{"formula": "Ga2Se2Te", "sg": "I4_1md, No. 109", "case": "+4.5% (100) biaxial strain, out-of-plane dimension fixed", "xc": "DFT (PBEsol)", "strain energy per atom [meV atom⁻¹]": 18.66, "average in-plane stress (tensile positive) [GPa]": 2.168}
{"formula": "CsCl-type potassium hydride", "case": "-2.4% equibiaxial strain in (001)", "xc": "r²SCAN+D4", "strain energy per atom [meV atom⁻¹]": 3.948, "average in-plane stress (tensile positive) [GPa]": -1.480}
{"formula": "Ba2LaNbO6 (barium lanthanum niobium oxide)", "sg": "R-3, No. 148", "case": "-0.8% equibiaxial strain in (0001)", "xc": "r2SCAN meta-GGA", "strain energy per atom [meV atom⁻¹]": 1.430, "average in-plane stress (tensile positive) [GPa]": -1.741}
{"formula": "γ-TiCu", "sg": "P4/nmm", "case": "+1.5% biaxial strain in the (110) plane", "xc": "EAM (force field)", "strain energy per atom [meV atom⁻¹]": 4.293, "average in-plane stress (tensile positive) [GPa]": 2.963}